{"compound": "Si0.5Ge0.5(100)-(2×1), with one H on each dimer atom", "system": "reaction Si-H* + Hf(NEtMe)4 → Si-Hf(NEtMe)3* + HNEtMe (Hf(NEtMe)4 = tetrakis(ethylmethylamido)hafnium), 1.22 nm² cell", "method": "HSE06-D3(BJ)//r2SCAN+rVV10", "remark": "not checked against measurements; one random arrangement of the alloy", "reaction energy (from the separated reactants to the adsorbed products) [eV]": -0.85, "reaction energy (from the separated reactants to the separated products) [eV]": -0.46, "reaction energy (from the separated reactants to the separated products, with the surface annealed) [eV]": -0.59, "desorption energy of the gaseous product [eV]": 0.39}
{"compound": "OH-terminated amorphous SiO2 (4.1 OH nm⁻²)", "system": "reaction C6H15Si* + H2O → C6H16OSi + H* at a full inhibitor layer of butyl(dimethylamino)dimethylsilane (bound by SiMe2(nBu)(NMe2) + H* → SiC6H15* + C2H7N; 2.1 per nm²), 1.45 nm² cell", "method": "ωB97M-V//r2SCAN+rVV10", "remark": "r2SCAN+rVV10 missed its lab check on layers' densities and losses; one patch of a glass that a learned potential made; the slab has a lower form", "reaction energy (from the separated reactants to the adsorbed products) [eV]": -0.17, "reaction energy (from the separated reactants to the separated products) [eV]": 0.97, "desorption energy of the gaseous product [eV]": 1.14}
{"compound": "(110)-oriented silicon terminated with one hydrogen per topmost surface atom", "system": "reaction Si-H* + MoOCl4 → Si-MoOCl3* + HCl, 1.25 nm² cell, gas at 10 Pa", "method": "transition-state theory on optB88-vdW//r2SCAN+rVV10", "remark": "r2SCAN+rVV10 missed its lab check on sticking probabilities; a lower path may exist; a spin crossing wasn't calculated; an electron probably moves on adsorption; its electronic state is in doubt", "Arrhenius activation energy of the reaction from the adsorbed state (250 °C) [eV]": 1.52, "log10 of the rate constant of the reaction from the adsorbed state in s⁻¹ (250 °C)": 0.2}
{"compound": "OH-terminated amorphous HfO2 (6.7 OH nm⁻²)", "system": "reaction O-H* + GaMe3 → O-GaMe2* + CH4 (GaMe3 = trimethylgallium) at a full inhibitor layer of (dimethylamino)trimethylsilane (bound by SiMe3(NMe2) + H* → SiC3H9* + C2H7N; 2.5 per nm²), 1.19 nm² cell", "method": "r2SCAN+rVV10", "remark": "not checked against measurements; one patch of a glass that a learned potential made", "transition-state energy (relative to the separated reactants) [eV]": -0.20, "activation barrier (from the adsorbed state) [eV]": 0.60, "shift of the transition-state energy by the inhibitor (inhibited less uninhibited surface, each at its best site) [eV]": 0.45, "reaction energy (from the separated reactants to the adsorbed products) [eV]": -1.68, "reaction energy (from the separated reactants to the separated products) [eV]": -1.63}
{"compound": "model native oxide of W: a-WO3, 4.1 OH nm⁻²", "system": "reaction C4H10O3P* + H* → C4H10 + HO3P* at a full inhibitor layer of butylphosphonic acid (bound by BuPO3H2 + OH* → PC4H10O3* + H2O; 1.4 per nm²), 1.46 nm² cell", "method": "transition-state theory on ωB97M-V//r2SCAN+rVV10", "remark": "r2SCAN+rVV10 missed its lab check on layers' densities and losses; a lower path may exist; one patch of a glass that a learned potential made; with estimated vibrations", "log10 of the rate constant of the forward reaction in s⁻¹ (250 °C)": -14.1}
{"compound": "W (110), bare", "system": "HfCl4 adsorbed on a full inhibitor layer of imidazole (bound by imidazole → C3H3N2* + ½ H2; 6.1 per nm²), 1.48 nm² cell, gas at 10 Pa", "method": "transition-state theory on rev-vdW-DF2//r2SCAN+rVV10", "remark": "not checked against measurements; with estimated vibrations", "log10 of the equilibrium fractional coverage by the intact molecule, ignoring reactions (250 °C)": -6.0}
{"compound": "Cu(100) with 0.5 ML Cl in fourfold hollows, c(2×2)", "system": "reaction MoO2Cl2 → MoOCl2* + O*, 1.01 nm² cell, gas at 10 Pa", "method": "transition-state theory on r2SCAN+rVV10", "remark": "this method missed its lab check on sticking probabilities; with estimated vibrations", "log10 of the prefactor of the reaction from the adsorbed state in s⁻¹ (250 °C)": 11.5, "log10 of the rate constant of the reaction from the adsorbed state in s⁻¹ (250 °C)": -6.7}
{"compound": "clean TiN(100)", "system": "tricarbonyl(1,3-cyclohexadiene)ruthenium adsorbed on a full inhibitor layer of trimethoxy(propyl)silane (bound by Si(nPr)(OMe)3 → SiC5H13O2* + CH3O*; 1.7 per nm²), less one molecule per cell,, 1.78 nm² cell, gas at 10 Pa", "method": "transition-state theory on rev-vdW-DF2//r2SCAN+rVV10", "remark": "not checked against measurements; with estimated vibrations", "log10 of the equilibrium fractional coverage by the intact molecule, ignoring reactions (250 °C)": -9.3}
{"compound": "bare cubic TaN(100), distorted", "system": "HfCl4 adsorbed on a full inhibitor layer of acetic acid (bound by AcOH → C2H3O2* + ½ H2; 5.2 per nm²), less one molecule per cell,, 1.54 nm² cell, gas at 10 Pa", "method": "transition-state theory on r2SCAN+rVV10", "remark": "not checked against measurements; its electronic state is in doubt; the ideal slab's distortion is peculiar to this cell; with estimated vibrations", "log10 of the equilibrium fractional coverage by the intact molecule, ignoring reactions (250 °C)": 0.0}
{"compound": "(0001) surface of wurtzite CoO bearing 5.7 bridging OH groups per square nanometre, representing cobalt native oxide", "system": "HfCl4 adsorbed on a full inhibitor layer of acetylacetone (enol) (bound by Hacac + OH* → C5H7O2* + H2O; 2.8 per nm²), less one molecule per cell,, 1.40 nm² cell", "method": "optB88-vdW//r2SCAN+rVV10", "remark": "not checked against measurements; includes a rearrangement of the surface; this method nearly closes the oxide's gap", "molecular adsorption energy (negative if bound) [eV]": -3.27}
{"compound": "disordered RuO2 layer on Ru(0001), with 3.8 OH per nm² (a model of ruthenium's native oxide)", "system": "reaction [C4H9O3P]H* + Ru(EtCp)2 → [C4H9O3P]Ru(EtCp)* + EtCpH (Ru(EtCp)2 = bis(ethylcyclopentadienyl)ruthenium) at a full inhibitor layer of butylphosphonic acid (bound by BuPO3H2 + OH* → PC4H10O3* + H2O; 3.8 per nm²), less one molecule per cell,, 1.57 nm² cell, gas at 10 Pa", "method": "transition-state theory on rev-vdW-DF2//r2SCAN+rVV10", "remark": "not checked against measurements; from a constrained structure, not a true saddle; its electronic state is in doubt; one patch of a glass that a learned potential made; the reference layer relaxed to a lower form; with estimated vibrations", "Arrhenius activation energy of the reaction from the adsorbed state (250 °C) [eV]": 2.20, "log10 of the rate constant of the reaction from the adsorbed state in s⁻¹ (250 °C)": -7.7, "log10 of the reverse rate constant in s⁻¹ (250 °C)": 3.7, "log10 of the reaction probability per collision (250 °C)": -19.5}
{"compound": "β-Si3N4(0001) surface with OH and NH densities of 6.0 and 6.0 nm⁻², respectively", "system": "reaction O-H* + MoCl5 → O-MoCl4* + HCl at a full inhibitor layer of bis(dimethylamino)dimethylsilane (bound by SiMe2(NMe2)2 + H* → SiC4H12N* + C2H7N; 2.0 per nm²), 1.50 nm² cell, gas at 10 Pa", "method": "transition-state theory on rev-vdW-DF2//r2SCAN+rVV10", "remark": "not checked against measurements; the slab has a lower form; with estimated vibrations", "log10 of the net rate per site in s⁻¹, ignoring competing reactions (250 °C)": -18.7, "log10 of the net rate per site in s⁻¹, ignoring competing reactions (400 °C)": -14.7, "log10 of the net rate per site in s⁻¹, ignoring competing reactions (550 °C)": -12.1}